compound, space group, method, calculated lowest direct band-gap energy E_dir [eV]
Sc2GaN3, P3m1, DFT (PBE), 2.059